DFT results

Formula; Symmetry; Case; Functional; Remark; Result
InRhHf4; P4/mmm, tetragonal; -; vdW-DF3-opt2; -; electronic density of states near the Fermi level (within about 0.2 eV) 0.690 states/eV per atom
ScAg4Al; F-43m; -; OFR2; doubtful; electronic density of states near the Fermi level (within about 0.2 eV) 0.237 states/eV per atom
RuTa5; Cmmm, orthorhombic; -; DFT (LDA); -; electronic density of states near the Fermi level (within about 0.2 eV) 0.804 states/eV per atom
Ti3S3SeTe2; P31m, trigonal; -; rev-vdW-DF2; -; electronic density of states near the Fermi level (within about 0.2 eV) 0.388 states/eV per atom
Ru3Pt; Pm-3m, cubic; -; DFT-PBEsol; -; "electronic density of states near the Fermi level (within about 0.2 eV) 0.992 states/eV per atom; mean carrier speed at the Fermi energy 6.145 10⁵ m/s; isotropically averaged Drude plasma energy 8.916 eV; orientation-averaged ρλ product 4.068 10⁻¹⁶ Ω m²"
Mo3Nb2Ta; P4/mmm, tetragonal; in the unit cell of TaW2Mo3; LDA+SOC; -; electronic density of states near the Fermi level (within about 0.2 eV) 0.556 states/eV per atom
GaAl2PdSr2; P-6m2, hexagonal; -; rSCAN; -; electronic density of states near the Fermi level (within about 0.2 eV) 0.629 states/eV per atom
GaYH6; R-3m, rhombohedral; -; DFT-HSE06; -; electronic density of states near the Fermi level (within about 0.2 eV) 0.048 states/eV per atom